Zn$_{2}$Al$_{2}$Te$_{5}$ in No. 5
functional: r2SCAN+rVV10
shear modulus: 22 GPa
Young's modulus: 55 GPa

Li$_{25}$Zr$_{12}$CN$_{23}$ in No. 1
functional: r2SCAN
shear modulus: 121 GPa
Young's modulus: 281 GPa

AgCu$_{2}$O$_{4}$ in No. 14
functional: r2SCAN
shear modulus: 38 GPa
Young's modulus: 99 GPa

Zn$_{3}$TeSe$_{2}$ in No. 156
functional: r2SCAN
shear modulus: 27 GPa
Young's modulus: 71 GPa

GdHg$_{8}$P$_{15}$ in No. 1
functional: r2SCAN+rVV10
shear modulus: 14 GPa
Young's modulus: 38 GPa

LiPtIn$_{2}$ in No. 225
functional: r2SCAN+rVV10
shear modulus: 38 GPa
Young's modulus: 101 GPa

RbPtBi in No. 139
functional: r2SCAN+rVV10
shear modulus: 7 GPa
Young's modulus: 20 GPa

CaSmHf$_{3}$N$_{5}$ in No. 160
functional: r2SCAN
shear modulus: 144 GPa
Young's modulus: 350 GPa

Rb$_{14}$Si$_{4}$Te$_{3}$F$_{24}$ in No. 146
functional: r2SCAN
shear modulus: 7 GPa
Young's modulus: 20 GPa

NaAgAl$_{2}$O$_{4}$ in No. 164
functional: r2SCAN+rVV10
shear modulus: 70 GPa
Young's modulus: 184 GPa

TiTaMo in No. 8
functional: r2SCAN
shear modulus: 33 GPa
Young's modulus: 93 GPa

BaCeO3 in Pnma
functional: r2SCAN+U
shear modulus: 51 GPa
Young's modulus: 133 GPa

Ta$_{3}$AuC$_{2}$ in No. 164
functional: r2SCAN
shear modulus: 126 GPa
Young's modulus: 324 GPa

RuRhIr2Pt2 in P2/m
functional: r2SCAN
shear modulus: 143 GPa
Young's modulus: 373 GPa

Ti$_{3}$Ga$_{2}$N$_{2}$ in No. 194
functional: r2SCAN
shear modulus: 85 GPa
Young's modulus: 217 GPa

Ta$_{2}$Bi in No. 129
functional: r2SCAN
shear modulus: 27 GPa
Young's modulus: 70 GPa